Calculated properties

At the HSE12+SOC level, the ordered W1.5Mo0.5Cr (110) surface in P4/mmm (film thickness 6.5 Å) shows an average DOS within approximately ±0.2 eV of the Fermi level of 0.511 states/eV per atom.
According to mBEEF, an isolated sheet of In5Ga3Te4Se4 in Cm (2L) (remark: doubtful) has a CBM depth below vacuum of 4.43 eV.
At the HSE06 hybrid DFT level, the (001) face of nickel hafnium arsenide NiHfAs2 in Pnma (film thickness 6.5 Å) (remark: doubtful: it includes the strain energy of another functional's geometry) shows a specific surface energy of 1.24 J/m^2.
At the r2SCAN meta-GGA level, La4PoTe3 in Pm-3m shows an atomic volume of 34.9 Å³/atom.
At the SG4 level, a neutral missing Al atom (V(Al)) (11-fold site) in Ir-Al compound Ir3Al4 in R-3m (supercell of 28 atoms, under aluminum-rich conditions) (remark: doubtful: it includes the strain energy of another functional's geometry) shows an E_f of 3.99 eV.
At the r2SCAN meta-GGA level, SnGe2SiSe4S4 in P2 shows a v_t (polycrystal) of 1.908 km s⁻¹ and a Debye characteristic temperature from elastic data of 210.0 K.
At the HSE06 hybrid DFT level, the Ti-Ir-Co compound Ti4IrCo in P4/mmm (remark: doubtful: it includes the strain energy of another functional's geometry) shows a formation enthalpy of -0.58 eV atom⁻¹.
At the DFT (PBEsol) level, the (11-20) surface of SrZnSi in P63/mmc (8.5 Å film) shows a specific surface energy of 1.05 J/m^2.
According to DFT (PBEsol), GaAl4BP6 in Cm has an atomic volume of 18.8 Å³/atom.
At the r2SCAN meta-GGA level, RaI2Br2 in P1 (remark: doubtful) shows a reciprocal of the direction-averaged inverse hole effective mass of 2.540 m_e.
At the WC level, the (11-20) face of Li-Ca-Sn compound LiCaSn in P-6m2 (film thickness 7.3 Å) shows an average DOS within approximately ±0.2 eV of the Fermi level of 0.290 states/eV per atom.
According to rev-vdW-DF2, the (100) face of yttrium palladium arsenide YPdAs in Pnma (film thickness 6.9 Å) (remark: doubtful: it includes the strain energy of another functional's geometry) has a specific surface energy of 1.56 J/m^2.
According to DFT (PBEsol), Ni substituting for Zn (site 2 of 2) in MgZn3O4 in C2/m (16.7% Ni) has a net spin magnetic moment per cell of 2.016 μB and a maximum spin magnetic moment on a single atom of 1.541 μB.
At the DFT-LDA level, Cl at the S position (Cl(S)) in TiSn3S4Te4 in C2/m (1 out of 12) shows an average DOS within approximately ±0.4 eV of the Fermi level of 0.417 states/eV per atom.
At the r2SCAN meta-GGA level, Hf substituting for Ta in ZnTa2O6 in P42/mnm (1 in 8) shows a unit-cell edge length a of 4.751 angstrom, a c-axis lattice parameter of 9.237 angstrom, a ⟨d_NN⟩ (dopant site, 6-fold coordination) of 2.070 angstrom and a change in average atomic volume of 1.023 %.
According to DFT (PBEsol), a neutral Al-on-Y antisite defect (Al(Y)) (6-fold site) in Y-Al compound Y3Al2 in P4/mbm (supercell of 30 atoms, under yttrium-rich conditions) has an E_f of 2.08 eV.
At the rSCAN level, the barium magnesium lead germanide Ba2Mg2PbGe in Imma shows an average DOS within approximately ±0.4 eV of the Fermi level of 0.146 states/eV per atom.
At the r2SCAN meta-GGA level, Zn substituting for Mo in MoAl5 in R-3c (1 in 8) shows an average DOS within approximately ±0.4 eV of the Fermi level of 0.302 states/eV per atom.
According to HSE06 hybrid DFT, the Sr-Mg-Zn compound Sr5MgZn2 in Fmmm has an average DOS within approximately ±0.4 eV of the Fermi level of 0.939 states/eV per atom.
At the SevenNet-l3i5 (machine-learned potential) level, the Y-Ni-Al compound Y2NiAl in P4/mmm shows an atomic volume of 21.5 Å³/atom.
According to HSE06 hybrid DFT, the (110) face of Fe-Co-Ni compound FeCo4Ni8 in C2/m (film thickness 9.5 Å) has a calculated bandgap energy of 0.00 eV.
According to rVV10, TaNbI6Br2 in C2 has an atomic volume of 34.6 Å³/atom.
At the mBEEF level, the Y-Sc-Au-Ag compound YScAuAg in F-43m (remark: doubtful: it includes the strain energy of another functional's geometry) shows a formation enthalpy of -0.72 eV atom⁻¹.
According to DFT (PBEsol), the Ca-Nd-Ni-Ga compound CaNd2Ni4Ga2 in C2/m has an average DOS within approximately ±0.4 eV of the Fermi level of 1.797 states/eV per atom, a spin polarisation of the electronic states near the Fermi level of 66.40 % and a maximum spin magnetic moment on a single atom of 3.027 μB.